Calculated properties

According to PET-OMAD-S+D3(BJ) (machine-learned potential), a freestanding sheet of ordered W$_{0.5}$Mo$_{0.5}$S$_2$ (#8) (1 layer thick) has a cleavage energy E$_{cl}$ of 0.90 J m⁻².
According to rev-vdW-DF2, a freestanding sheet of O1 S1 Zr1 (#156) (2-layer-thick film) has a cleavage energy E$_{cl}$ of 0.60 J m⁻².
At the rev-vdW-DF2 level, a freestanding sheet of Mo1 S6 Sn2 (#12) (1 layer thick) shows a cleavage energy E$_{cl}$ of 0.34 J m⁻².
At the PBE+D3(BJ) level, a sheet of TaIrS4 (Pmn21) (1 layer) shows a cleavage energy E$_{cl}$ of 0.49 J m⁻².
At the PBE+D3(BJ) level, a freestanding sheet of Ga1 Se1 (#187) (3-layer-thick film) shows a cleavage energy E$_{cl}$ of 0.31 J m⁻².
According to PBE+D3(BJ), a freestanding sheet of Mo2 Nb1 S3 Se3 (#8) (2-layer-thick film) has a cleavage energy E$_{cl}$ of 0.64 J m⁻².
According to PBE+D3(BJ), a freestanding sheet of Hf1 S1 Te1 (#156) (2-layer-thick film) has a cleavage energy E$_{cl}$ of 0.44 J m⁻².
According to DFT-LDA, a freestanding sheet of B1 Bi1 N1 Ni1 (#129) (2-layer-thick film) has a cleavage energy E$_{cl}$ of 0.49 J m⁻².